Calculated properties

crystal, symmetry, case, theory, result
tetragonal ordered Sr0.5Ba0.5Hf0.5Zr0.5O3, P4mm, periodic 1/1 multilayer, DFT-r2SCAN, density 6.830 g/cm3; mean nearest-neighbour distance 2.237 angstrom; unit-cell edge length a 4.156 angstrom; lattice parameter c 8.314 angstrom; average nearest-neighbor distance around Zr (CN = 6) 2.084 angstrom; average nearest-neighbor distance around Hf (CN = 6) 2.072 angstrom
trigonal lanthanum yttrium oxide, P3m1, periodic 1/1 multilayer, DFT-PBE, density 6.018 g/cm3; mean nearest-neighbour distance 2.333 angstrom; unit-cell edge length a 3.812 angstrom; lattice parameter c 6.047 angstrom; average nearest-neighbor distance around La (CN = 7) 2.499 angstrom; average nearest-neighbor distance around Y (CN = 7) 2.445 angstrom